1. K<sub>2</sub>ZnSiH<sub>8</sub> in No. 156, lattice fixed to that of Ag<sub>2</sub>ZnSiH<sub>8</sub>: r²SCAN+D3(BJ) mean nearest-neighbour distance 1.687 Å, average distance from the K site to its first coordination shell 2.679 Å
2. Zr<sub>5</sub>Te<sub>2</sub>Se<sub>2</sub> in No. 12: DFT (PBEsol) electronic density of states near the Fermi level (within about 0.2 eV) 0.589 states/eV per atom